Computed values

bare TiN(100), reaction MoOCl4 → MoOCl3* + Cl* at a full inhibitor layer of pyridine (bound by pyridine → C5H4N* + ½ H2; 4.5 per nm²), 1.78 nm² cell, gas at 10 Pa
functional: transition-state theory on rev-vdW-DF2//r2SCAN+rVV10
remark: not checked against measurements; a product has no bond to the surface, and might desorb; each molecule is taken to wait as the bound ion; its electronic state is in doubt; with estimated vibrations
log10 of the reverse rate constant in s⁻¹ (400 °C): 7.4

W (110), bare, reaction MoCl5 → MoCl4* + Cl* at a full inhibitor layer of 3-hexyne (bound by hexyne → C6H9* + ½ H2; 3.4 per nm²), 1.48 nm² supercell, gas pressure 10 Pa
functional: transition-state theory on optB88-vdW//r2SCAN+rVV10
remark: not checked against measurements; each molecule is taken to wait as the bound ion; from a constrained structure, not a true saddle; the inhibitors move aside, over an unknown barrier; the top may be a constrained point on the way into the layer; with estimated vibrations
log10 of the reverse rate constant in s⁻¹ (400 °C): 11.5